First-principles data

crystal; symmetry; theory; remark; bulk modulus K [GPa]
CdSn4Te5; I4/mmm, tetragonal; PET-OMat-S (machine-learned potential); -; 40
MnIr4; I4/m; DFT-PBEsol; not the ground state; 308
Mo3Ru4W; P-6m2, hexagonal; PET-OMAD-S (machine-learned potential); -; 310
CoGeSn; F-43m, cubic; MACE-MPA-0 (machine-learned potential); -; 97